Calculated properties

Q: What does r²SCAN give for interstitial Li in wurtzite ZnO (space group P63mc)?
A: The Q<sub>Bader</sub>(Li), q = +1 is 0.88 e.